{"formula": "Ir(111)-(2×2)-O (θ = 1/4, fcc sites)", "case": "Cl atom (bonded to Ge; 4.0 Å above the adsorbate-free surface's top heavy atom) of intact adsorbed GeCl4, coverage 0.98 per nm²", "xc": "r²SCAN+rVV10", "remark": "at best metastable, as a reacted form is lower", "length of the Cl–Ge bond [Å]": 2.17}
{"formula": "solid Hg(C9H18NS2)2 (C9H18NS2 has SMILES CC(C)CN(CC(C)C)C(=S)[S-])", "case": "molecular crystal, space group C2/c, 4 formula units per primitive cell", "xc": "r²SCAN+rVV10//rev-vdW-DF2", "remark": "the same calculation in rev-vdW-DF2 missed its lab check on differences between like compounds", "static-lattice sublimation energy [kJ/mol]": 183.1, "latent heat of sublimation at 298 K, estimated by subtracting 2RT from the static energy [kJ/mol]": 178.1}
{"formula": "an O vacancy with added Cl near the interface of amorphous HfO2 on amorphous SiO2", "case": "1.2 Å into the amorphous HfO2 from interface 1", "xc": "HSE06", "remark": "one site in one model; not checked against measurements", "binding energy with respect to atomic Cl (positive = exothermic binding), q = 0 → 0 [eV]": 3.63, "chlorine binding energy (positive when bound, relative to the free atom) for E_F at the bottom of the conduction band of amorphous HfO₂ [eV]": 4.48}
{"formula": "cubic gallium(III) phosphide", "case": "O atom occupying a P lattice site neighboring a Te atom occupying a P lattice site, charge +1, spin 1/2, about C1 symmetry, nucleus: Ga with 4 P at 2.36 Å, 3.87 Å from the atom with the most spin, the higher in isotropic coupling's size of 2 such", "xc": "HSE06", "remark": "this charge is never the stable one; the isotropic part lacks core polarization", "principal value of A(⁶⁹Ga) closest to zero [MHz]": 104, "intermediate-magnitude principal value of the ⁶⁹Ga hyperfine tensor [MHz]": 106, "principal value of A(⁶⁹Ga) with the greatest magnitude [MHz]": 120}
{"formula": "Cl₂ on GaN(0001), top Ga atoms three-quarters OH-terminated and one-quarter H₂O-terminated", "case": "coverage 0.95 per nm², intact", "xc": "ωB97M-V//r²SCAN+rVV10", "remark": "not checked against measurements; the slab has an unscreened polarization field; the surface is metastable, as it has a lower form", "E_ad (negative values indicate attraction to the surface) [eV]": -0.17}
{"formula": "C interface diffusion at the Rh(111) ∥ Ti(0001) CSL interface", "case": "matched at 16:13 surface cells, rotated by 13.9°, Ti strained by 1.6% and 1.6%", "xc": "RPBE", "remark": "the same calculation in r2SCAN missed its lab check; an idealized interface; the defect probably lies lower away from the interface", "excess energy of C on an interstitial site over the most favorable C configuration there [eV]": 0.00}
{"formula": "otherwise unpassivated GaAs(110) surface", "case": "reaction H* + H* → H2(g) (recombinative desorption) at two bonded surface atoms (Ga-H and Bi-H), 1.35 nm² cell", "xc": "r²SCAN+rVV10", "TS distance between the two H atoms that become bonded [Å]": 1.23, "d(Ga–H) at the TS (bond cleaved) [Å]": 1.66, "d(Bi–H) at the TS (bond cleaved) [Å]": 2.12, "lower bound on the imaginary vibrational wavenumber of the transition state [cm^-1]": 1069}
{"formula": "Si vacancy near the nitrided SiO₂/4H-SiC interfaces on both polar faces", "case": "1.3 Å into the 4H-SiC from interface 2, the C face, (000-1), of 4H-SiC against nitrided SiO2, at a site bonded to 2 C + 2 N, Fermi level at the VBM of 4H-SiC, against Si", "xc": "HSE06", "remark": "one site in one model; includes a wider rearrangement of the stack; not checked against measurements", "ΔH_f (q = 0) [eV]": 4.70, "ΔH_f (q = -1) [eV]": 6.90, "ΔH_f (q = -2) [eV]": 9.91}
{"formula": "polar orthorhombic Hf₀.₅Zr₀.₅O₂ (No. 29) with 3.12% of the anions replaced by N and 1.56% of the O sites vacant to balance charge", "case": "(001) film at 0% biaxial strain, one quasi-random Hf16Zr16O61N2 cell, uniform polarization reversal with oxygen crossing the cation planes, through Pbcm", "xc": "PBEsol", "remark": "not checked against measurements", "energy barrier for polarization reversal [meV per formula unit]": 167.7, "energy difference between the reversed and initial states at fixed dopant positions [meV per formula unit]": 16.6, "P_s = ΔP/2 along the c axis [μC/cm²]": 66.9}
{"formula": "amorphous indium gallium zinc oxide with an atomic ratio of In:Ga:Zn = 3:2:1", "case": "In atom (bonded to 5 O; 3.64 Å from the defect) at an O vacancy holding one H (charge +1; as H on metal; the missing O was bonded to 1 In, 1 Ga and 1 Zn; nearest metals Ga at 1.8 Å, Zn at 1.9 Å, In at 2.3 Å, Ga at 3.2 Å and Ga at 3.5 Å)", "xc": "HSE06 on r²SCAN geometries", "remark": "such values missed their lab check, which had only other elements; a learned potential made the glass; the sign means little, as η is near 1", "¹¹⁵In nuclear quadrupole coupling constant (C_Q) [MHz]": 155}
{"formula": "amorphous indium gallium zinc oxide with an atomic ratio of In:Ga:Zn = 5:1:6", "case": "O atom (bonded to 1 In and 3 Zn at 1.96 to 2.22 Å), defect-free, quenched sample 7", "xc": "HSE06 on r²SCAN geometries", "remark": "such values missed their lab check; a learned potential made the glass", "C_Q(¹⁷O) [MHz]": 2.14}
{"formula": "β-silicon nitride", "sg": "P6₃/m", "case": "Si monovacancy neighboring a H interstitial defect, net spin 1 μB at charge -2 and 0 μB at charge -3", "xc": "DD-r²SCAN", "remark": "one charge is never the lowest (negative U)", "(2−/3−) defect level above the top of the valence band [eV]": 2.93, "(2−/3−) defect level below the bottom of the conduction band [eV]": 4.03}
{"formula": "bare Ta(110)", "case": "C atom (in C8H13Pt; bonded to 3 H and Pt, and to 2 Ta of the surface) of reacted Pt(MeCp)Me3 (split into C8H13Pt (on Ta) and CH3 (on Ta)), coverage 0.81 per nm²", "xc": "RPBE ΔSCF on r²SCAN+rVV10 geometries", "remark": "not checked against measurements; other products may be lower", "C 1s binding energy plus the adsorbate-free surface's work function, minus the 1s binding energy of C bonded to 3 H and Pt in gas-phase Pt(MeCp)Me3 [eV]": -0.53}
{"formula": "α-cristobalite SiO2(101) with 4.9 single silanols per nm²", "case": "Zn atom (in CH2Zn; bonded to C, and to O of the surface) of the adsorbed product of the step O-ZnMe* + H → O-Zn(CH2)* + H2 (earlier: ZnMe2 binds at O-H and loses Me as CH4), coverage 0.61 per nm²", "xc": "PBEsol ΔSCF on r²SCAN+rVV10 geometries", "remark": "its lab check passed, but had no case like this; its calibration, in a metal, may not carry over; the product may have lower forms", "Zn 2p3/2 binding energy (referenced to the vacuum level of the adsorbate-free surface, calibrated to one measured line) [eV]": 1028.43}
{"formula": "an O vacancy near the interface of monoclinic ZrO2(001) on amorphous SiO2", "case": "0.8 Å into the monoclinic ZrO2 from interface 2, at a site bonded to 2 Zr", "xc": "TASK", "remark": "one site in one model; the same calculation in HSE06 missed its lab check", "effective Hubbard correlation energy U of the defect at charge +1 [eV]": 0.54, "effective Hubbard correlation energy U of the defect at charge 0 [eV]": 0.72, "effective Hubbard correlation energy U of the defect at charge -1 [eV]": 0.56}
{"formula": "rutile GeO2 (P42/mnm) with F on 1.04% of the O sites (7.5×10²⁰ cm⁻³)", "case": "periodic array of neutral dopants, at the undoped r2SCAN lattice, no spin-orbit coupling", "xc": "r2SCAN", "remark": "not checked against measurements", "number of delocalised electrons contributed per dopant": 1}